Simulation summary

When oxygen vacancy near the a-ZrO$_2$/a-Al$_2$O$_3$ interface (4.1 Å deep in the a-ZrO$_2$ layer measured from interface 2, bonded to 3 Zr) is calculated with DFT-HSE06 (remark: one site in one model; the glass itself may hold the carrier; not converged with the cell's size; a lower structure may be missing; this method missed its lab check), the thermodynamic transition level ε(+2/0) relative to the valence band maximum of amorphous ZrO$_2$ is 4.31 eV, the E$_c$ − E(+2/0), amorphous ZrO$_2$ is 0.75 eV, the thermodynamic transition level ε(+2/0) relative to the valence band maximum of amorphous Al$_2$O$_3$ is 3.93 eV and the E$_c$ − E(+2/0), amorphous Al$_2$O$_3$ is 1.51 eV.